Computed values

NbVMn2 [Pmma] by r2SCAN => NN V–Mn separation 2.59 angstrom, NN Nb–Mn separation 2.63 angstrom
Li2Rh3B2 [Pbam] by r2SCAN => average Bader volume of Li 3.2 Å^3, average Bader volume of Rh 18.4 Å^3, average Bader volume of B 7.7 Å^3
YBiPdSe3 [Cmcm] by HSE06 => calculated minimum direct energy gap 0.96 eV, calculated fundamental gap including spin–orbit effects 0.00 eV
Sr2CaAmO6 [P21/c] by r2SCAN => average volume per atom 15.0 Å³ per atom